compound, symmetry, case, functional, calculated bandgap energy [eV]
Pb5SSe2Te2, "R3m, rhombohedral", "biaxially strained by +2.4% in the (0001) plane, cell otherwise fixed", HSE06, 0.9
HgZnSe2, P3m1, +3% shear strain between [11-20] and [1-100], PBE, 0.0
Hf2TiVO8, C2/m, -1.6% biaxial strain in the (001) plane, PBEsol, 0.0
Na2H2OS, "Pm, monoclinic", -, HSE06@PBE, 4.3